Calculated properties

O4SiZr (space group I4_1/amd) by r²SCAN → r2SCAN Boltzmann-transport lattice thermal conductivity κl along the best-conducting direction at 300 K 24.16 W/m-K
CuCdVO4 (space group Cmcm) by BSE on r2SCAN → X-ray linear dichroism (XLD) at the oxygen K edge 3.10 Mb, energy of the first O K-edge peak below the conduction band minimum (BSE) 1.7 eV